CdAgLaSb2 [P3m1] was studied in r2SCAN, where its formation energy per atom equals -0.66 eV/atom.